Relaxed structures from a DFT study of these cases:
- an As dangling bond (backed by two Ga) with added F near the interface of Al2O3 on As-terminated GaAs(001)
- an As dangling bond (backed by two Ga) near the interface of Al2O3 on As-terminated GaAs(001)

They can include metastable forms and reference structures, such as a clean host or a free molecule. Learned potentials proposed many of the starting structures, and made any amorphous part.

A periodic cell (Al56As56FGa48H3O78), relaxed in r2SCAN:
242
Lattice="11.3358 0 0 0 11.3358 0 -0.0883 -0.3394 31.3893" pbc="T T T"
As 9.627 3.47 0.058
As 3.64 3.532 0.272
As 1.127 6.534 0.278
As 7.537 7.298 0.315
As 0.874 0.395 0.387
H 0.06 5.475 0.51
As 10.322 10.018 0.557
As 4.854 10.145 0.742
As 6.563 0.582 0.928
Ga 8.576 5.275 1.407
Ga 11.165 2.51 1.626
Ga 2.706 5.268 1.7
Ga 5.38 2.673 1.761
Ga 0.036 8.063 1.821
Ga 5.897 8.169 1.879
Ga 2.757 11.011 1.894
Ga 8.578 10.932 2.086
As 7.077 3.961 3.018
As 4.24 6.73 3.06
As 9.842 6.67 3.134
As 1.321 3.84 3.161
As 4.129 1.156 3.294
As 9.942 1.152 3.302
As 1.443 9.476 3.263
As 7.147 9.525 3.456
Ga 5.653 5.316 4.507
Ga 8.419 2.559 4.587
Ga 11.277 5.283 4.567
Ga 2.873 8.06 4.627
Ga 0.005 10.963 4.643
Ga 2.716 2.535 4.691
Ga 8.55 8.033 4.725
Ga 5.613 11.024 4.669
As 7.065 1.096 6.038
As 4.233 3.936 6.011
As 9.865 3.91 6.042
As 1.404 6.666 6.013
As 4.225 9.545 6.047
As 1.381 1.043 6.09
As 7.034 6.668 6.057
As 9.942 9.534 6.067
Ga 5.634 2.501 7.432
Ga 0.025 8.109 7.445
Ga 8.49 10.971 7.449
Ga 11.279 2.466 7.461
Ga 2.818 5.302 7.472
Ga 8.462 5.288 7.482
Ga 5.65 8.136 7.458
Ga 2.817 10.96 7.482
As 9.895 1.043 8.896
As 4.25 1.065 8.862
As 1.39 3.867 8.879
As 7.051 3.868 8.886
As 4.231 6.732 8.89
As 9.909 6.718 8.855
As 1.409 9.52 8.88
As 7.072 9.548 8.877
Ga 2.832 2.46 10.294
Ga 8.469 2.46 10.304
Ga 5.655 5.303 10.285
Ga 11.3 5.294 10.282
Ga 2.811 8.132 10.321
Ga 8.494 8.113 10.286
Ga -0.011 10.928 10.286
Ga 5.666 10.994 10.289
As 1.44 0.992 11.682
As 7.09 1.044 11.741
As 4.245 3.91 11.709
As 9.851 3.92 11.711
As 1.392 6.681 11.717
As 7.106 6.665 11.719
As 9.89 9.525 11.713
As 4.234 9.581 11.699
Ga -0.027 2.439 12.968
Ga 5.666 8.126 13.021
Ga 5.709 2.539 13.113
Ga 11.268 8.06 13.109
Ga 2.815 5.289 13.162
Ga 8.508 10.943 13.167
Ga 2.866 10.979 13.199
Ga 8.453 5.268 13.276
As 1.376 3.749 14.429
As 9.952 1.109 14.46
As 4.337 1.158 14.541
As 4.298 6.777 14.508
As 1.353 9.468 14.499
As 7.024 9.472 14.508
As 7.04 3.823 14.741
As 9.922 6.702 14.675
Ga 0.092 11.071 15.84
Ga 11.242 5 15.921
Ga 2.849 8.162 15.935
Ga 5.773 11.039 15.916
Ga 2.822 2.486 15.984
Ga 8.42 8.135 16.041
Ga 8.589 2.364 16.117
Ga 5.487 5.272 16.058
As 1.93 6.045 17.012
As 9.498 10.109 17.111
As 3.738 10.195 17.154
As 1.854 0.604 17.369
As 7.628 0.43 17.45
As 10.146 3.573 17.522
As 3.688 4.328 17.462
As 7.043 6.656 17.527
H 1.439 6.285 18.424
Al 8.714 5.193 18.636
F 6.921 2.828 18.699
Al 10.037 9.902 19.448
Al 4.276 10.327 19.514
O 9.788 6.149 19.67
Al 6.392 7.422 19.741
O 10.906 8.39 19.905
O 5.083 8.786 20.026
O 5.353 0.376 20.052
O 8.434 10.128 20.149
O 8.233 4.433 20.24
O 2.226 7.54 20.223
O 2.599 10.362 20.176
Al 7.319 0.146 20.32
O 2.709 2.014 20.256
Al 7.179 3.065 20.404
Al 1.203 9.126 20.381
O 0.084 10.7 20.37
Al 1.486 0.613 20.452
O 5.341 3.342 20.48
O 5.11 6.315 20.455
O 8.321 1.601 20.552
Al 4.425 1.854 20.588
O 0.267 1.994 20.621
O 0.356 4.666 20.625
Al 3.933 7.615 20.702
O 2.824 4.74 20.822
Al 1.534 5.957 20.79
O 7.757 7.758 20.791
Al 1.532 3.308 20.944
Al 9.61 7.447 20.894
Al 9.896 4.79 20.958
Al 4.565 4.769 21.17
Al 9.99 1.708 21.303
Al 7.882 9.237 21.882
O 9.754 3.309 22.094
O 9.627 8.915 22.144
O 7.203 10.916 22.111
O 9.765 6.113 22.173
O 1.067 9.094 22.157
O 1.778 0.632 22.303
O 4.364 1.73 22.356
O 6.972 2.893 22.437
O 3.756 7.752 22.439
Al 10.938 10.139 22.417
O 10.171 0.421 22.495
O 1.317 6.411 22.514
O 1.492 3.47 22.893
O 4.831 4.601 22.882
O 4.155 10.266 22.938
Al 3.417 0.414 23.049
Al 2.067 7.95 23.023
O 6.683 8.525 23.169
Al 8.482 3.098 23.301
Al 4.944 8.829 23.271
Al 5.454 2.698 23.364
Al 1.348 1.825 23.576
Al 7.493 0.266 23.728
Al 1.303 5.087 23.697
Al 9.517 5.949 23.887
O 8.62 1.595 24.169
O 11.189 10.345 24.211
O 8.446 4.528 24.316
O 5.993 0.937 24.354
Al 10.027 0.453 24.506
O 2.732 1.146 24.517
O 8.748 7.414 24.462
O 8.643 10.449 24.545
O -0.034 1.816 24.612
Al 4.598 5.084 24.61
O 11.085 5.378 24.639
O 2.745 5.635 24.598
O 2.056 8.523 24.677
Al 6.744 7.678 24.828
O 4.994 3.341 24.929
O 4.926 8.255 24.939
O 6.275 5.957 25.052
Al 9.113 8.924 25.333
Al 0.771 9.547 25.422
Al 7.491 4.88 25.814
Al 3.488 9.007 25.812
Al 5.608 0.373 25.982
O 4.238 10.603 25.958
Al 2.847 0.558 26.2
O 7.571 8.545 26.267
O 10.719 8.766 26.301
Al -0.025 1.998 26.385
Al 2.718 6.033 26.387
O 1.895 10.369 26.431
O 10.284 0.54 26.508
O 4.131 5.029 26.488
Al 10.813 5.119 26.458
O 8.986 5.606 26.595
Al 4.739 3.381 26.706
O 4.457 1.524 26.835
O 1.697 1.886 26.83
O 6.976 0.066 26.933
O 10.617 3.476 26.977
O 6.556 3.834 26.962
O 1.117 5.623 26.965
O 3.161 7.684 26.969
Al 7.707 8.41 27.991
Al 11.106 8.693 28.114
Al 10.319 0.332 28.277
O 3.755 3.155 28.426
Al 8.827 5.654 28.376
O 7.419 6.741 28.487
Al 6.933 0.146 28.647
Al 1.716 2.37 28.574
O 9.398 8.61 28.628
Al 4.439 1.406 28.746
Al 6.811 3.574 28.733
O 10.537 5.524 28.69
O 1.034 7.629 28.688
O 0.179 10.351 28.674
O 11.195 1.78 28.751
Al 2.955 7.713 28.763
O 8.482 4.021 28.882
Al 1.033 5.747 28.899
O 5.134 -0.231 29.004
O 6.233 1.935 28.997
O 8.793 0.021 29.119
O 2.655 0.896 29.069
Al 10.536 3.547 29.071
O 2.903 5.902 29.069
O 1.059 3.907 29.154
O 7.097 9.536 29.233
O 4.839 7.791 29.293
O 5.66 4.864 29.393
O 2.941 9.434 29.378
Al 1.745 10.749 29.548
Al 3.902 4.495 29.624
Al 6.106 6.571 29.738
Al 4.76 9.55 29.738
Al 8.792 9.736 29.961
H 6.851 0.41 30.862

A periodic cell (Al56As56FGa48H3O78, charge +1, net moment 1 μB), relaxed in r2SCAN:
242
Lattice="11.3358 0 0 0 11.3358 0 -0.0883 -0.3394 31.3893" pbc="T T T"
As 10.128 3.995 0.203
As 3.607 3.545 0.275
As 1.217 6.622 0.286
As 7.503 7.317 0.335
As 0.859 0.389 0.391
H 11.234 5.145 0.378
As 10.304 10.013 0.566
As 4.826 10.141 0.743
As 6.531 0.569 0.937
Ga 8.485 5.393 1.569
Ga 11.279 2.462 1.727
Ga 2.709 5.29 1.714
Ga 5.334 2.662 1.759
Ga 0.041 8.062 1.83
Ga 5.866 8.183 1.903
Ga 2.744 11.009 1.911
Ga 8.553 10.916 2.091
As 7.045 3.939 3.031
As 4.23 6.74 3.087
As 1.358 3.861 3.215
As 9.856 6.705 3.194
As 4.117 1.153 3.313
As 9.907 1.16 3.296
As 1.432 9.48 3.28
As 7.132 9.527 3.475
Ga 5.645 5.333 4.533
Ga 8.412 2.57 4.617
Ga 11.276 5.282 4.612
Ga 2.74 2.539 4.737
Ga 2.864 8.07 4.654
Ga 0.001 10.978 4.651
Ga 5.607 11.03 4.692
Ga 8.544 8.066 4.771
As 4.247 3.946 6.039
As 1.402 6.675 6.034
As 1.374 1.053 6.101
As 7.061 1.102 6.054
As 9.858 3.913 6.065
As 7.034 6.675 6.074
As 4.219 9.552 6.064
As 9.942 9.563 6.088
Ga 5.638 2.507 7.462
Ga 11.276 2.469 7.486
Ga 2.817 5.308 7.497
Ga 8.456 5.295 7.508
Ga 0.02 8.121 7.465
Ga 5.643 8.141 7.479
Ga 2.808 10.966 7.5
Ga 8.485 10.985 7.478
As 4.244 1.069 8.872
As 9.892 1.051 8.917
As 1.388 3.872 8.891
As 7.051 3.873 8.906
As 4.228 6.738 8.906
As 9.905 6.727 8.866
As 1.406 9.526 8.894
As 7.067 9.553 8.888
Ga 2.828 2.463 10.31
Ga 8.467 2.466 10.327
Ga 5.651 5.308 10.303
Ga 11.297 5.301 10.295
Ga 2.807 8.137 10.338
Ga 8.488 8.118 10.301
Ga -0.014 10.932 10.305
Ga 5.66 10.997 10.303
As 1.437 0.995 11.692
As 7.084 1.046 11.75
As 4.241 3.912 11.718
As 9.85 3.927 11.723
As 1.389 6.684 11.725
As 7.102 6.668 11.73
As 9.885 9.527 11.721
As 4.229 9.585 11.709
Ga -0.03 2.443 12.977
Ga 5.66 8.129 13.03
Ga 5.704 2.541 13.123
Ga 11.263 8.061 13.117
Ga 2.81 5.29 13.171
Ga 8.503 10.944 13.175
Ga 2.862 10.981 13.212
Ga 8.449 5.271 13.289
As 1.373 3.75 14.435
As 9.947 1.111 14.462
As 4.333 1.161 14.548
As 4.292 6.778 14.512
As 1.348 9.468 14.503
As 7.02 9.473 14.51
As 7.036 3.823 14.747
As 9.92 6.702 14.68
Ga 0.087 11.073 15.839
Ga 11.239 4.999 15.925
Ga 2.842 8.161 15.939
Ga 5.768 11.038 15.918
Ga 2.817 2.488 15.993
Ga 8.416 8.136 16.041
Ga 8.586 2.364 16.121
Ga 5.481 5.273 16.059
As 1.923 6.045 17.016
As 9.495 10.109 17.105
As 3.733 10.193 17.149
As 7.624 0.428 17.449
As 1.847 0.601 17.371
As 10.148 3.567 17.522
As 3.684 4.33 17.465
As 7.039 6.655 17.517
H 1.426 6.282 18.428
Al 8.71 5.191 18.621
F 6.927 2.841 18.675
Al 10.042 9.9 19.436
Al 4.279 10.322 19.503
O 9.789 6.147 19.649
Al 6.396 7.419 19.731
O 10.912 8.388 19.892
O 5.354 0.371 20.041
O 5.088 8.784 20.02
O 8.441 10.127 20.143
O 2.712 2.012 20.244
O 8.232 4.434 20.23
O 2.234 7.54 20.213
O 2.603 10.36 20.168
Al 7.32 0.142 20.301
Al 1.489 0.609 20.434
Al 7.181 3.063 20.382
O 5.115 6.31 20.446
Al 1.21 9.123 20.37
O 0.084 10.696 20.37
O 8.321 1.599 20.537
O 5.344 3.334 20.466
Al 4.426 1.847 20.575
O 0.27 1.99 20.607
O 0.359 4.664 20.609
Al 3.939 7.611 20.692
O 2.825 4.738 20.807
Al 1.537 5.956 20.768
O 7.76 7.756 20.78
Al 1.534 3.305 20.922
Al 9.899 4.787 20.935
Al 9.613 7.445 20.873
Al 4.566 4.763 21.149
Al 9.991 1.705 21.284
Al 7.887 9.236 21.866
O 9.757 3.306 22.078
O 9.769 6.111 22.149
O 9.631 8.911 22.135
O 1.073 9.092 22.147
O 7.2 10.912 22.097
O 1.78 0.626 22.29
O 4.366 1.721 22.345
O 6.972 2.888 22.423
O 3.764 7.745 22.431
Al 10.943 10.137 22.393
O 10.171 0.419 22.483
O 1.322 6.41 22.495
O 1.494 3.465 22.876
O 4.826 4.586 22.866
Al 3.417 0.41 23.039
Al 2.074 7.949 23.007
O 4.143 10.255 22.962
O 6.69 8.522 23.164
Al 5.452 2.705 23.339
Al 8.483 3.092 23.279
Al 4.95 8.822 23.261
Al 1.349 1.821 23.553
Al 7.487 0.263 23.713
Al 1.309 5.082 23.666
Al 9.514 5.946 23.854
O 8.617 1.592 24.156
O 11.185 10.338 24.195
O 5.99 0.923 24.348
O 8.45 4.524 24.298
Al 10.023 0.447 24.469
O 2.73 1.147 24.509
O 8.751 7.401 24.459
O 8.639 10.447 24.536
O -0.034 1.81 24.592
Al 4.598 5.078 24.591
O 11.083 5.371 24.61
O 2.747 5.626 24.581
O 2.058 8.51 24.67
Al 6.747 7.673 24.818
O 5.018 3.341 24.919
O 4.931 8.248 24.934
O 6.272 5.95 25.04
Al 9.114 8.921 25.317
Al 0.772 9.54 25.402
Al 7.488 4.87 25.786
Al 3.493 8.994 25.799
Al 5.608 0.36 25.972
O 4.232 10.595 25.969
Al 2.843 0.544 26.184
O 7.579 8.53 26.265
O 10.72 8.762 26.29
Al -0.019 1.984 26.353
Al 10.811 5.12 26.407
Al 2.717 6.031 26.361
O 1.881 10.366 26.424
O 10.282 0.544 26.507
O 4.122 5.015 26.481
O 8.981 5.575 26.593
Al 4.745 3.373 26.688
O 4.462 1.521 26.831
O 1.69 1.87 26.832
O 6.973 0.057 26.932
O 1.108 5.627 26.939
O 10.633 3.474 26.957
O 6.566 3.834 26.96
O 3.161 7.676 26.964
Al 7.718 8.395 27.987
Al 11.111 8.696 28.097
Al 10.314 0.336 28.27
O 3.747 3.142 28.429
Al 8.824 5.622 28.369
O 7.435 6.725 28.507
Al 6.931 0.128 28.641
Al 1.737 2.37 28.565
O 9.407 8.612 28.625
Al 4.443 1.395 28.734
Al 6.82 3.558 28.718
O 10.533 5.51 28.682
O 1.027 7.621 28.682
O 0.175 10.355 28.676
O 11.168 1.791 28.773
Al 2.951 7.705 28.759
Al 10.55 3.551 28.938
O 8.512 3.969 28.906
Al 1.032 5.742 28.856
O 5.134 -0.241 29.008
O 6.239 1.926 29.004
O 8.791 0.035 29.133
O 2.655 0.891 29.077
O 1.059 3.908 29.116
O 2.895 5.892 29.066
O 7.108 9.527 29.228
O 4.839 7.782 29.295
O 5.67 4.848 29.395
O 2.935 9.427 29.374
Al 1.744 10.746 29.538
Al 3.903 4.488 29.618
Al 6.102 6.56 29.739
Al 4.749 9.541 29.734
Al 8.801 9.738 29.949
H 6.822 0.388 30.868

A periodic cell (Al56As56FGa48H3O78, charge +2), relaxed in r2SCAN:
242
Lattice="11.3358 0 0 0 11.3358 0 -0.0883 -0.3394 31.3893" pbc="T T T"
As 10.135 4.03 0.243
As 3.6 3.552 0.283
As 1.117 6.539 0.331
As 7.496 7.323 0.343
As 0.854 0.393 0.394
H 11.288 5.261 0.466
As 10.296 10.021 0.571
As 4.82 10.146 0.741
As 6.523 0.574 0.942
Ga 8.467 5.414 1.59
Ga 11.277 2.459 1.734
Ga 2.704 5.272 1.737
Ga 5.324 2.661 1.762
Ga 0.002 8.069 1.847
Ga 5.855 8.192 1.902
Ga 2.739 11.013 1.912
Ga 8.541 10.92 2.095
As 7.035 3.938 3.039
As 4.213 6.753 3.093
As 1.345 3.858 3.242
As 9.835 6.711 3.228
As 4.107 1.155 3.321
As 9.892 1.166 3.308
As 1.426 9.478 3.281
As 7.118 9.532 3.482
Ga 5.63 5.336 4.534
Ga 8.4 2.579 4.629
Ga 11.263 5.285 4.633
Ga 2.847 8.07 4.666
Ga -0.012 10.978 4.652
Ga 5.595 11.034 4.698
Ga 2.732 2.532 4.753
Ga 8.521 8.078 4.793
As 4.24 3.947 6.043
As 1.393 6.677 6.048
As 1.362 1.045 6.109
As 7.052 1.103 6.06
As 9.847 3.912 6.078
As 7.015 6.675 6.083
As 4.207 9.554 6.07
As 9.933 9.568 6.097
Ga 5.628 2.511 7.469
Ga 11.265 2.467 7.495
Ga 2.81 5.308 7.505
Ga 8.442 5.299 7.517
Ga 0.008 8.126 7.475
Ga 5.628 8.144 7.488
Ga 2.796 10.965 7.508
Ga 8.476 10.99 7.486
As 9.887 1.048 8.922
As 4.24 1.066 8.871
As 1.385 3.866 8.892
As 7.045 3.871 8.91
As 4.221 6.735 8.911
As 9.896 6.727 8.87
As 1.399 9.525 8.9
As 7.06 9.553 8.889
Ga 2.823 2.462 10.313
Ga 8.462 2.466 10.33
Ga 5.645 5.309 10.308
Ga 11.291 5.299 10.296
Ga 2.8 8.137 10.343
Ga 8.478 8.119 10.305
Ga -0.021 10.932 10.311
Ga 5.653 10.998 10.305
As 1.439 0.989 11.692
As 7.083 1.041 11.747
As 4.24 3.905 11.715
As 9.848 3.922 11.719
As 1.387 6.678 11.723
As 7.101 6.665 11.728
As 9.883 9.523 11.72
As 4.229 9.581 11.705
Ga -0.03 2.442 12.974
Ga 5.659 8.127 13.029
Ga 5.704 2.538 13.121
Ga 11.26 8.058 13.116
Ga 2.811 5.288 13.17
Ga 8.5 10.941 13.174
Ga 2.862 10.977 13.212
Ga 8.447 5.269 13.288
As 1.377 3.744 14.427
As 9.951 1.105 14.454
As 4.338 1.155 14.541
As 4.294 6.774 14.505
As 1.351 9.46 14.495
As 7.024 9.467 14.505
As 7.037 3.818 14.741
As 9.92 6.697 14.675
Ga 0.09 11.067 15.832
Ga 11.242 4.997 15.919
Ga 2.845 8.157 15.936
Ga 5.773 11.034 15.912
Ga 2.82 2.482 15.987
Ga 8.419 8.133 16.04
Ga 8.586 2.36 16.115
Ga 5.486 5.271 16.057
As 1.925 6.042 17.006
As 9.5 10.106 17.098
As 3.739 10.188 17.14
As 7.626 0.428 17.437
As 1.851 0.597 17.357
As 10.153 3.56 17.51
As 3.688 4.324 17.456
As 7.043 6.652 17.51
H 1.429 6.282 18.416
Al 8.714 5.186 18.614
F 6.937 2.85 18.659
Al 10.043 9.901 19.434
Al 4.283 10.318 19.499
O 9.794 6.144 19.637
Al 6.398 7.417 19.727
O 10.914 8.387 19.883
O 5.36 0.367 20.037
O 5.091 8.78 20.012
O 8.439 10.126 20.134
O 2.716 2.005 20.236
O 8.239 4.43 20.221
O 2.237 7.538 20.203
O 2.605 10.358 20.159
Al 7.319 0.138 20.313
Al 1.494 0.606 20.436
Al 7.185 3.062 20.369
O 5.12 6.307 20.438
Al 1.213 9.12 20.362
O 0.087 10.695 20.363
O 8.321 1.596 20.529
O 5.349 3.329 20.456
Al 4.43 1.843 20.571
O 0.274 1.986 20.602
O 0.363 4.661 20.599
Al 3.942 7.606 20.686
O 2.83 4.735 20.797
Al 1.541 5.954 20.759
O 7.763 7.754 20.772
Al 1.539 3.303 20.911
Al 9.904 4.784 20.927
Al 9.616 7.443 20.861
Al 4.571 4.758 21.14
Al 9.995 1.703 21.278
Al 7.89 9.229 21.864
O 9.761 3.304 22.071
O 9.773 6.111 22.137
O 9.634 8.908 22.127
O 1.077 9.091 22.14
O 7.204 10.906 22.099
O 1.788 0.622 22.288
O 4.371 1.721 22.341
O 6.976 2.889 22.417
O 3.769 7.742 22.425
Al 10.945 10.133 22.388
O 10.175 0.417 22.478
O 1.327 6.41 22.485
O 1.501 3.462 22.865
O 4.829 4.582 22.859
Al 3.425 0.41 23.04
Al 2.078 7.949 23
O 4.144 10.251 22.968
O 6.694 8.516 23.161
Al 5.456 2.711 23.331
Al 8.487 3.092 23.272
Al 4.954 8.818 23.258
Al 1.355 1.82 23.544
Al 1.316 5.079 23.65
Al 7.488 0.261 23.713
Al 9.518 5.947 23.841
O 8.621 1.592 24.151
O 11.187 10.335 24.192
O 5.991 0.921 24.346
O 8.458 4.524 24.294
Al 10.026 0.446 24.456
O 2.733 1.149 24.509
O 8.758 7.399 24.459
O 8.643 10.447 24.536
O -0.029 1.809 24.582
Al 4.606 5.078 24.582
O 11.09 5.369 24.596
O 2.753 5.623 24.568
O 2.062 8.505 24.667
Al 6.751 7.672 24.816
O 5.034 3.346 24.918
O 4.935 8.247 24.933
O 6.276 5.95 25.039
Al 9.121 8.92 25.313
Al 0.776 9.537 25.397
Al 7.494 4.87 25.781
Al 3.497 8.996 25.793
Al 5.612 0.362 25.97
O 4.234 10.597 25.975
Al 2.844 0.542 26.18
Al -0.011 1.985 26.338
Al 2.717 6.036 26.339
O 7.585 8.527 26.265
O 10.726 8.761 26.292
Al 10.817 5.119 26.384
O 1.884 10.361 26.423
O 10.289 0.553 26.512
O 4.116 5.014 26.482
O 8.99 5.568 26.595
Al 4.753 3.377 26.683
O 4.466 1.527 26.832
O 1.691 1.863 26.839
O 6.977 0.06 26.931
O 1.109 5.636 26.933
O 10.651 3.477 26.955
O 6.574 3.842 26.967
O 3.162 7.674 26.961
Al 7.725 8.394 27.986
Al 11.117 8.702 28.094
Al 10.319 0.349 28.273
O 3.745 3.143 28.439
Al 8.833 5.618 28.369
O 7.447 6.724 28.515
Al 6.935 0.133 28.638
Al 1.746 2.374 28.568
O 9.414 8.616 28.628
Al 4.447 1.396 28.729
Al 6.828 3.559 28.72
O 10.539 5.509 28.7
O 1.031 7.623 28.693
O 0.178 10.361 28.681
O 11.166 1.802 28.8
Al 1.036 5.746 28.837
Al 2.958 7.708 28.751
Al 10.564 3.56 28.919
O 8.527 3.963 28.921
O 5.14 -0.238 29.01
O 6.243 1.929 29.009
O 8.794 0.042 29.137
O 2.66 0.895 29.087
O 1.068 3.915 29.116
O 2.891 5.905 29.103
O 7.114 9.527 29.23
O 4.847 7.784 29.292
O 5.673 4.847 29.403
O 2.939 9.426 29.379
Al 1.749 10.748 29.531
Al 3.904 4.492 29.62
Al 6.107 6.56 29.735
Al 4.757 9.542 29.728
Al 8.806 9.745 29.94
H 6.81 0.4 30.874

A periodic cell (Al56As56FGa48H3O78), relaxed in HSE06:
242
Lattice="11.3358 0 0 0 11.3358 0 -0.0883 -0.3394 31.3893" pbc="T T T"
As 9.631 3.472 0.03
As 3.621 3.528 0.268
As 1.107 6.517 0.26
As 7.545 7.327 0.311
As 0.864 0.401 0.38
H 0.042 5.464 0.52
As 10.331 10.039 0.556
As 4.856 10.162 0.742
As 6.554 0.588 0.92
Ga 8.578 5.29 1.384
Ga 11.166 2.535 1.619
Ga 2.705 5.283 1.688
Ga 5.375 2.688 1.75
Ga 0.033 8.07 1.799
Ga 5.894 8.179 1.875
Ga 2.75 11.024 1.887
Ga 8.571 10.95 2.077
As 7.072 3.981 2.999
As 4.229 6.749 3.05
As 9.833 6.687 3.117
As 1.317 3.861 3.153
As 1.429 9.49 3.249
As 4.121 1.174 3.282
As 9.936 1.174 3.289
As 7.137 9.546 3.447
Ga 5.644 5.335 4.495
Ga 8.406 2.58 4.574
Ga 11.264 5.304 4.558
Ga 2.86 8.08 4.619
Ga -0.008 10.981 4.632
Ga 2.705 2.551 4.685
Ga 8.54 8.052 4.717
Ga 5.599 11.045 4.66
As 7.048 1.124 6.028
As 9.847 3.935 6.031
As 4.218 3.962 6.002
As 1.386 6.692 6.004
As 7.016 6.692 6.048
As 4.206 9.571 6.039
As 1.362 1.066 6.083
As 9.924 9.56 6.06
Ga 5.615 2.528 7.428
Ga 0.007 8.136 7.441
Ga 8.468 11 7.443
Ga 11.256 2.493 7.455
Ga 2.798 5.329 7.467
Ga 8.442 5.312 7.478
Ga 5.629 8.162 7.452
Ga 2.796 10.985 7.479
As 9.885 6.749 8.85
As 4.225 1.096 8.857
As 9.866 1.077 8.894
As 1.363 3.9 8.872
As 7.026 3.899 8.885
As 4.204 6.766 8.887
As 1.384 9.552 8.88
As 7.043 9.582 8.87
Ga 2.803 2.495 10.289
Ga 8.439 2.493 10.311
Ga 5.625 5.337 10.283
Ga 11.273 5.328 10.283
Ga 8.466 8.148 10.277
Ga 2.785 8.166 10.327
Ga 5.635 11.025 10.29
Ga 11.296 10.964 10.285
As 1.408 1.032 11.678
As 7.052 1.077 11.748
As 4.21 3.947 11.706
As 9.816 3.963 11.718
As 1.362 6.715 11.722
As 7.072 6.711 11.713
As 4.198 9.625 11.709
As 9.854 9.563 11.708
Ga 11.283 2.485 12.969
Ga 5.638 8.171 13.026
Ga 5.658 2.568 13.117
Ga 11.235 8.105 13.105
Ga 2.784 5.322 13.172
Ga 2.824 11.03 13.211
Ga 8.468 10.972 13.172
Ga 8.411 5.322 13.275
As 1.349 3.782 14.442
As 9.924 1.138 14.451
As 4.261 6.828 14.509
As 1.304 9.522 14.499
As 6.976 9.525 14.531
As 4.277 1.213 14.566
As 6.988 3.876 14.728
As 9.871 6.766 14.675
Ga 11.204 5.065 15.892
Ga 2.81 8.228 15.925
Ga 0.053 11.119 15.867
Ga 5.715 11.103 15.935
Ga 8.547 2.409 16.06
Ga 2.775 2.528 16.05
Ga 5.426 5.312 16.061
Ga 8.381 8.205 16.064
As 1.875 6.132 16.974
As 9.427 10.211 17.149
As 3.691 10.232 17.166
As 1.815 0.616 17.402
As 7.554 0.531 17.451
As 10.137 3.582 17.476
As 3.601 4.415 17.48
As 7.04 6.652 17.533
H 1.381 6.416 18.372
F 4.578 1.829 18.518
Al 8.729 5.187 18.603
Al 9.993 9.898 19.478
Al 4.275 10.264 19.529
O 9.763 6.107 19.696
Al 6.382 7.384 19.755
O 10.871 8.374 19.885
O 5.048 8.696 19.997
O 5.413 0.169 20.19
Al 4.47 1.834 20.237
O 8.242 4.305 20.153
O 2.211 7.478 20.238
O 8.39 10.127 20.185
O 2.575 10.314 20.168
O 2.669 1.994 20.312
O 5.533 3.319 20.443
Al 1.185 9.086 20.381
O 0.055 10.667 20.417
Al 7.238 0.088 20.455
Al 1.474 0.592 20.455
O 5.122 6.253 20.475
O 8.222 1.582 20.61
O 0.221 1.961 20.643
O 0.361 4.625 20.642
Al 3.923 7.536 20.705
O 2.847 4.684 20.836
Al 1.557 5.895 20.819
O 7.751 7.732 20.803
Al 7.254 3.082 20.851
Al 9.9 4.75 20.947
Al 9.6 7.42 20.903
Al 1.529 3.254 20.971
Al 4.598 4.686 21.153
Al 9.961 1.659 21.331
Al 7.887 9.193 21.921
O 9.685 3.269 22.103
O 9.632 8.878 22.144
O 4.44 1.718 22.207
O 9.743 6.06 22.176
O 1.051 9.04 22.152
O 7.248 10.868 22.221
O 1.771 0.596 22.304
O 3.759 7.73 22.437
Al 10.941 10.119 22.403
O 10.135 0.386 22.522
O 1.328 6.367 22.529
O 7.018 2.93 22.624
Al 3.469 0.437 22.938
O 1.477 3.439 22.911
O 4.844 4.536 22.869
Al 2.071 7.918 23.014
O 4.142 10.249 22.968
O 6.676 8.483 23.18
Al 4.936 8.815 23.273
Al 5.407 2.633 23.374
Al 8.562 3.061 23.453
Al 1.38 1.785 23.581
Al 1.316 5.053 23.716
Al 7.528 0.223 23.821
Al 9.544 5.934 23.903
O 11.209 10.309 24.196
O 8.658 1.548 24.268
O 6.009 0.926 24.365
O 8.501 4.518 24.386
Al 10.068 0.399 24.548
O 2.811 1.151 24.462
O 8.767 7.39 24.468
O 0.003 1.77 24.624
Al 4.604 5.043 24.598
O 2.765 5.595 24.598
O 8.678 10.408 24.607
O 11.104 5.364 24.656
O 2.06 8.47 24.672
Al 6.73 7.659 24.836
O 4.96 3.305 24.931
O 4.927 8.241 24.943
O 6.286 5.931 25.04
Al 9.127 8.875 25.363
Al 0.787 9.506 25.402
Al 7.504 4.894 25.846
Al 3.485 9.006 25.804
Al 5.613 0.365 25.992
O 4.26 10.588 25.966
Al 2.879 0.541 26.145
O 7.578 8.501 26.279
O 10.742 8.739 26.303
Al 0.008 1.97 26.401
Al 2.74 6.025 26.38
O 1.926 10.347 26.373
O 10.325 0.508 26.514
O 4.151 5.021 26.485
Al 10.829 5.109 26.486
O 9.001 5.608 26.621
Al 4.743 3.369 26.705
O 4.47 1.512 26.835
O 1.736 1.857 26.811
O 6.99 0.057 26.922
O 10.642 3.455 26.97
O 6.558 3.827 26.959
O 1.142 5.61 26.964
O 3.171 7.678 26.964
Al 7.726 8.385 28.003
Al 11.127 8.677 28.115
Al 10.348 0.311 28.278
O 3.764 3.14 28.419
Al 8.842 5.633 28.397
O 7.437 6.724 28.506
Al 6.951 0.124 28.635
Al 1.766 2.357 28.553
O 9.42 8.595 28.626
Al 4.458 1.384 28.734
O 11.236 1.762 28.72
Al 6.809 3.564 28.729
O 10.561 5.491 28.669
O 1.05 7.612 28.687
O 0.207 10.332 28.669
Al 2.968 7.704 28.756
O 8.474 4.01 28.884
Al 1.059 5.731 28.894
O 5.154 -0.251 28.995
O 6.241 1.92 28.986
O 8.816 0.011 29.107
O 2.68 0.885 29.079
Al 10.583 3.525 29.058
O 1.094 3.887 29.137
O 2.92 5.896 29.071
O 7.128 9.532 29.222
O 4.849 7.788 29.295
O 5.664 4.854 29.4
O 2.947 9.422 29.379
Al 3.907 4.481 29.623
Al 1.761 10.746 29.556
Al 6.111 6.563 29.745
Al 4.757 9.543 29.74
Al 8.813 9.73 29.952
H 6.838 0.424 30.855
